{"compound": "Ba2CuAs", "space_group": "Fm-3m, No. 225", "method": "PBEsol", "volume per atom [Å^3/atom]": 29.5}
{"compound": "TaTiIr10", "space_group": "Pmmm, No. 47", "system": "(1,1) superlattice", "method": "PBEsol", "electronic density of states near the Fermi level (within about 0.4 eV) [states/eV per atom]": 0.745}
{"compound": "AgFeCl3I", "space_group": "P1", "method": "r2SCAN", "directionally averaged hole effective mass (harmonic mean) [m₀]": 1.223, "largest atomic spin magnetic moment [μ_B]": 3.829}
{"compound": "HfBiTe", "system": "sheet", "method": "HSE06+D3(BJ)", "remark": "doubtful", "work function φ [eV]": 4.63}
{"compound": "Mg2Rh2Ga3", "space_group": "C2/m, No. 12", "method": "PBEsol", "formation energy [eV/atom]": -0.54}
{"compound": "HoCsSe2", "space_group": "R-3m", "method": "r2SCAN", "largest atomic spin magnetic moment [μ_B]": 3.719}
{"compound": "In3Ga3P4As2", "space_group": "C222, No. 21", "system": "(2,2) superlattice", "method": "PBEsol", "directionally averaged hole effective mass (harmonic mean) [m₀]": 0.112}
{"compound": "CeSnO4", "space_group": "P4/nmm, No. 129", "system": "(2,2) superlattice", "method": "MS-PBEl", "volume per atom [Å^3/atom]": 12.3}
{"compound": "SrCaRh2O2", "space_group": "Pmmm, No. 47", "system": "(2,2) superlattice", "method": "PBEsol", "electronic density of states near the Fermi level (within about 0.4 eV) [states/eV per atom]": 0.670}
{"compound": "TiNi2Pt2", "space_group": "P2/c, No. 13", "system": "(2,2) superlattice", "method": "EAM (force field)", "bulk modulus B0 [GPa]": 189}
{"compound": "Mg2Ga2S5", "system": "sheet, 2L, parallel, top-layer S over bottom-layer Ga", "method": "LDA", "CBM depth below vacuum [eV]": 4.41}
{"compound": "VMo2", "space_group": "P-3m1, No. 164", "method": "r2SCAN", "volume per atom [Å^3/atom]": 14.8}
{"compound": "Ni4GeSi", "space_group": "P4/mmm", "method": "WC", "electronic density of states near the Fermi level (within about 0.4 eV) [states/eV per atom]": 0.472}
{"compound": "Cs2AuCuTe2", "space_group": "C2/m, No. 12", "method": "SOGGA", "calculated E_gap [eV]": 1.47}
{"compound": "MgNbCo2", "space_group": "Fm-3m, No. 225", "method": "r2SCAN", "formation energy [eV/atom]": -0.03}
{"compound": "HgGeBi2", "space_group": "I-42d, No. 122", "method": "HSE06", "calculated E_gap [eV]": 0.00}